When Sn at the Σ13 (510)[001] symmetric tilt grain boundary in bcc Mo (areal solute density 1/0.76 nm⁻²) is calculated with PBEsol (remark: the same calculation in r2SCAN missed its lab check), the solute segregation energy to the lowest-energy site from a substitutional site in bulk Mo (negative if bound) is -1.18 eV.